First-principles data

We ran PET-OMat-S (machine-learned potential) on neutral v_As in tetragonal NiCrBaAs2 [No. 119] (relative to the pure elements, supercell of 25 atoms) and found that its energy of formation is 2.78 eV.

When neutral v_Al in tetragonal AlSr3O4H [No. 140] (relative to the pure elements, supercell of 36 atoms) is calculated with r2SCAN+D4, the energy of formation is 12.08 eV.

We ran r2SCAN+SOC on a neutral Si vacancy (4-fold site) in Ca2Cu4GaSi3 [P-4m2] (30-atom cell, from the pure elements) (remark: doubtful: it includes the strain energy of another functional's geometry) and found that its energy of formation is 1.54 eV.

We ran MS-B86bl on neutral Br_i in trigonal TcNiBr6 [No. 162] (relative to the pure elements, supercell of 24 atoms) (remark: doubtful: it includes the strain energy of another functional's geometry) and found that its energy of formation is 2.36 eV.

We ran SevenNet-0 (machine-learned potential) on neutral N_i in trigonal CoC6N6H3 [No. 162] (relative to the pure elements, supercell of 32 atoms) and found that its energy of formation is 5.87 eV.

When neutral Mg_Cu in tetragonal CuAuMg4 [No. 97] (relative to the pure elements, supercell of 48 atoms) is calculated with SOGGA (remark: doubtful: it includes the strain energy of another functional's geometry), the energy of formation is 0.53 eV.

When neutral Zr_Cu in trigonal Al3Cu2PdZr3 [No. 157] (relative to the pure elements, supercell of 27 atoms) is calculated with GGA-PBEsol, the energy of formation is 2.43 eV.

When neutral C_i in hexagonal AlY6Sb2 [No. 189] (relative to the pure elements, supercell of 27 atoms) is calculated with DFT-LDA (remark: doubtful: it includes the strain energy of another functional's geometry), the energy of formation is -0.83 eV.

When neutral v_K (site 2 of 2) in monoclinic SnCaK2O4 [No. 10] (relative to the pure elements, supercell of 32 atoms) is calculated with HSE (remark: doubtful: it includes the strain energy of another functional's geometry), the energy of formation is 4.02 eV.

We ran r²SCAN on a neutral Ge vacancy (site 1 of 2) in Ge3Si3N8 [P3] (28-atom cell, from the pure elements) and found that its energy of formation is 9.32 eV.

We ran GGA-PBEsol on neutral v_Pt (site 2 of 3) in tetragonal ZnPt4Ca2Si3 [No. 115] (relative to the pure elements, supercell of 40 atoms) and found that its energy of formation is 1.80 eV.

We ran MACE-MPA-0 (machine-learned potential) on neutral Hf_i in tetragonal Pt3HfY2Si4 [No. 115] (relative to the pure elements, supercell of 30 atoms) and found that its energy of formation is 2.88 eV.

We ran r2SCAN+SOC on neutral C_i in trigonal Bi3Ca9N2 [No. 164] (relative to the pure elements, supercell of 28 atoms) (remark: doubtful: it includes the strain energy of another functional's geometry) and found that its energy of formation is -1.11 eV.

When neutral v_F in matlockite-type CaFCl (relative to the pure elements, supercell of 48 atoms) is calculated with HSE, the energy of formation is 6.72 eV.

We ran GGA-PBEsol on a neutral As vacancy (site 1 of 5) in Ga8P3As5 [R3m] (48-atom cell, from the pure elements) (remark: doubtful) and found that its energy of formation is 3.10 eV.

We ran r2SCAN-L on neutral Sr_i in hexagonal Al2SrAs2 [No. 194] (relative to the pure elements, supercell of 40 atoms) (remark: doubtful: it includes the strain energy of another functional's geometry) and found that its energy of formation is 0.78 eV.

We ran HSE on neutral v_O (site 2 of 3) in monoclinic MoScO4F [No. 12] (relative to the pure elements, supercell of 28 atoms) and found that its energy of formation is 5.22 eV.

We ran r²SCAN on neutral N_i in cubic InCu4Ca [No. 216] (relative to the pure elements, supercell of 24 atoms) and found that its energy of formation is 0.94 eV.

When a neutral Ba vacancy (next to 10 Ba and 2 Ca) in Ba7Ca [Fm-3m] (32-atom cell, Ba-rich) is calculated with r²SCAN, the energy of formation is 1.03 eV.

When neutral v_Te (site 2 of 2) in orthorhombic Y4AsTe3 [No. 65] (relative to the pure elements, supercell of 32 atoms) is calculated with r2SCAN+D3(BJ)-ATM+SOC (remark: doubtful: it includes the strain energy of another functional's geometry), the energy of formation is 4.03 eV.

We ran SevenNet-0 (machine-learned potential) on a neutral Mn vacancy (site 1 of 2) in Cs2Mn3Se4 [Ibam] (36-atom cell, from the pure elements) (remark: not the ground state) and found that its energy of formation is 0.35 eV.

We ran TM on neutral As_Sb (site 1 of 3) in trigonal AlIn3AsSb3 [No. 156] (relative to the pure elements, supercell of 32 atoms) (remark: doubtful: it includes the strain energy of another functional's geometry) and found that its energy of formation is -0.24 eV.

When neutral v_Ga (site 4 of 5) in tetragonal Ga7InBa2 [No. 115] (relative to the pure elements, supercell of 30 atoms) is calculated with GGA-PBEsol (remark: doubtful), the energy of formation is 1.38 eV.

We ran r²SCAN on neutral v_Pd (site 2 of 3) in tetragonal Pd4La2As3P [No. 115] (relative to the pure elements, supercell of 40 atoms) and found that its energy of formation is 1.07 eV.

We ran r²SCAN on a neutral Y vacancy in Y2Ni4CuP3 [P-4m2] (40-atom cell, from the pure elements) and found that its energy of formation is 4.49 eV.

We ran GGA-PBEsol on neutral Hf_Pd in cubic PdIrHfSc [No. 216] (relative to the pure elements, supercell of 32 atoms) and found that its energy of formation is 2.54 eV.

We ran rev-vdW-DF2 on neutral Al_Sb (next to 1 Al and 3 In) in trigonal Al2InPSb2 [No. 156] (relative to the pure elements, supercell of 54 atoms) (remark: doubtful: it includes the strain energy of another functional's geometry) and found that its energy of formation is 0.69 eV.

When a neutral Ti-on-Al antisite in TiIrCuAl [F-43m] (32-atom cell, from the pure elements) is calculated with r2SCAN+SOC, the energy of formation is 0.49 eV.

We ran PET-OMat-S (machine-learned potential) on neutral v_Al (9-fold site) in orthorhombic Al9Ru2Y3 [No. 71] (relative to the pure elements, supercell of 42 atoms) and found that its energy of formation is 1.83 eV.

We ran r²SCAN on neutral S_i in rhombohedral RbHS [No. 160] (relative to the pure elements, supercell of 36 atoms) (remark: doubtful: it includes the strain energy of another functional's geometry) and found that its energy of formation is 0.81 eV.

We ran PET-MAD-S 1.6 (machine-learned potential) on neutral v_Ti in tetragonal TaTi4N4 [No. 87] (relative to the pure elements, supercell of 36 atoms) and found that its energy of formation is 3.64 eV.

When neutral v_Mo in tetragonal Cu2MoTi5 [No. 139] (relative to the pure elements, supercell of 32 atoms) is calculated with HSE (remark: doubtful: it includes the strain energy of another functional's geometry), the energy of formation is 2.80 eV.